[TM] intermetallic Zr6RhSn (Pm-3), Au_Rh, 1 in every 4 substituted: mean density of states in a window of roughly ±0.4 eV centred on E_F = 1.092 states/eV per atom
[SOGGA] FeAlGe (iron aluminum germanide) (P4_2/mmc): mean density of states in a window of roughly ±0.4 eV centred on E_F = 0.695 states/eV per atom
[DFT-r2SCAN] Nb3S4 (P63/m), Cu substituting for Nb, 1 in 12: mean density of states in a window of roughly ±0.4 eV centred on E_F = 0.363 states/eV per atom
[DFT-PBEsol] intermetallic Y3Ru3Ga8 (C2/m), neutral Ga_Ru (6-fold site), calculated in a cell of 28 atoms: mean density of states in a window of roughly ±0.4 eV centred on E_F = 0.508 states/eV per atom
[rVV10] TiPt4Se10 (P-3m1), neutral Pt interstitial, 45-atom cell: mean density of states in a window of roughly ±0.4 eV centred on E_F = 0.319 states/eV per atom
[DFT-PBEsol] intermetallic MgY3Cu8 (Cm): mean density of states in a window of roughly ±0.4 eV centred on E_F = 0.597 states/eV per atom
[DFT-PBEsol] intermetallic Hf5In3 (Cmmm), neutral B_i, calculated in a cell of 32 atoms: mean density of states in a window of roughly ±0.4 eV centred on E_F = 0.757 states/eV per atom
[DFT (LDA)] intermetallic Sc3Cu2Ga9 (Immm): mean density of states in a window of roughly ±0.4 eV centred on E_F = 0.353 states/eV per atom
[MS-B86bl] Nb2Mo2O9N (P1), middle dopant–dopant configuration: mean density of states in a window of roughly ±0.4 eV centred on E_F = 0.195 states/eV per atom
[r²SCAN+SOC] Zr6RuTe2 (zirconium ruthenium telluride) (P31m): mean density of states in a window of roughly ±0.4 eV centred on E_F = 0.736 states/eV per atom
[DFT-r2SCAN] TaRhNi4 (F-43m), neutral Ta vacancy, 24-atom cell: mean density of states in a window of roughly ±0.4 eV centred on E_F = 1.103 states/eV per atom, spin polarization near E_F = -47.43 %, total magnetic moment per cell = 9.05 μ_B, largest local magnetic moment (spin contribution) = 0.564 μ_B
[DFT-r2SCAN] intermetallic Ag3Cu4 (I4/mmm): mean density of states in a window of roughly ±0.4 eV centred on E_F = 0.276 states/eV per atom
[vdW-DF-cx] Ti3Si5Ge (C2): mean density of states in a window of roughly ±0.4 eV centred on E_F = 0.425 states/eV per atom
[DFT-HSE06] Ba2GeTe5 (Cm), neutral Va_Ge, calculated in a cell of 32 atoms: mean density of states in a window of roughly ±0.4 eV centred on E_F = 0.110 states/eV per atom
[DFT-HSE06] intermetallic Ag8Sn (I4/mmm), Cu_Ag (next to 10 Ag and 2 Sn), 1 in every 24 substituted: mean density of states in a window of roughly ±0.4 eV centred on E_F = 0.236 states/eV per atom
[SCAN] TaSi2 (tantalum disilicide) (P3_212), Pb_Ta, 1 in every 9 substituted: mean density of states in a window of roughly ±0.4 eV centred on E_F = 0.301 states/eV per atom
[optB88-vdW] Ta5Si3N (P6_3/mcm): mean density of states in a window of roughly ±0.4 eV centred on E_F = 0.372 states/eV per atom
[DFT-PBEsol] Cs2PdAuO4 (cesium palladium gold oxide) (Amm2), neutral Cs_i, calculated in a cell of 32 atoms: mean density of states in a window of roughly ±0.4 eV centred on E_F = 0.520 states/eV per atom
[DFT-PBEsol] intermetallic Ir7Rh3 (P-1), Fe_Rh (next to 12 Ir), 1 in every 9 substituted: mean density of states in a window of roughly ±0.4 eV centred on E_F = 1.067 states/eV per atom, spin polarization near E_F = 2.64 %, total magnetic moment per cell = 1.785 μ_B, largest local magnetic moment (spin contribution) = 2.136 μ_B
[r²SCAN+rVV10+SOC] intermetallic LuAuAl (P31m), Y_Lu, 1 in every 9 substituted: mean density of states in a window of roughly ±0.4 eV centred on E_F = 0.445 states/eV per atom
[r²SCAN+D3(BJ)-ATM+SOC] Hf5N2 (P-1): mean density of states in a window of roughly ±0.4 eV centred on E_F = 0.525 states/eV per atom
[DFT-PBEsol] TiTaAlC (titanium tantalum aluminum carbide) (P-6m2), Mn_Ti, 1 in every 8 substituted: mean density of states in a window of roughly ±0.4 eV centred on E_F = 0.369 states/eV per atom, spin polarization near E_F = -1.52 %, total magnetic moment per cell = 1.224 μ_B, largest local magnetic moment (spin contribution) = 1.339 μ_B
[DFT-PBEsol] Hf4Zr3C2N5 (P1), neutral Zr vacancy (site 1 of 3), 42-atom cell: mean density of states in a window of roughly ±0.4 eV centred on E_F = 0.242 states/eV per atom
[r²SCAN+SOC] LaZnSi (lanthanum zinc silicide) (P-6m2), Li_Zn, 1 in every 8 substituted: mean density of states in a window of roughly ±0.4 eV centred on E_F = 0.595 states/eV per atom
[DFT-HSE06] intermetallic Y7Rh3 (P6_3mc), neutral Va_Y (site 2 of 3), calculated in a cell of 40 atoms: mean density of states in a window of roughly ±0.4 eV centred on E_F = 0.751 states/eV per atom
[DFT-PBEsol] intermetallic Fe3InPb2 (Cmmm): mean density of states in a window of roughly ±0.4 eV centred on E_F = 0.722 states/eV per atom, spin polarization near E_F = -32.59 %, G_H = 47.89 GPa, isotropic Young's modulus in the Voigt–Reuss–Hill (VRH) scheme = 122.1 GPa, largest local magnetic moment (spin contribution) = 2.152 μ_B, VRH Poisson's ratio = 0.275
[DFT-r2SCAN] Sr2IrZn7 (P-4m2), neutral Zn vacancy (site 3 of 5), 30-atom cell: mean density of states in a window of roughly ±0.4 eV centred on E_F = 0.469 states/eV per atom
[r²SCAN+rVV10] Ag2RhBr6 (P-31m), neutral Br vacancy, 27-atom cell: mean density of states in a window of roughly ±0.4 eV centred on E_F = 0.675 states/eV per atom
[r²SCAN+SOC] Zr2TiAl3 (P63/mmc): mean density of states in a window of roughly ±0.4 eV centred on E_F = 0.858 states/eV per atom
[DFT-HSE06] intermetallic Ru2CoAl3 (Fmmm), Zn_Al (next to 2 Co and 6 Ru), 1 in every 12 substituted: mean density of states in a window of roughly ±0.4 eV centred on E_F = 0.371 states/eV per atom
[DFT-PBEsol] Ag7Al (Fm-3m), Ge substituting for Al, 1 in 4: mean density of states in a window of roughly ±0.4 eV centred on E_F = 0.253 states/eV per atom
[DFT-HSE06] Mo2FeB2 (molybdenum iron boride) (P4/mbm), Ga_B, 1 in every 12 substituted: mean density of states in a window of roughly ±0.4 eV centred on E_F = 0.379 states/eV per atom, spin polarization near E_F = 17.89 %, total magnetic moment per cell = 17.77 μ_B, largest local magnetic moment (spin contribution) = 2.924 μ_B